cubic IrRhZnGa in F-43m / DFT (LDA) / DOS near EF (about ±0.2 eV): 0.251 states/eV per atom / average electron speed at the Fermi level: 8.926 10⁵ m/s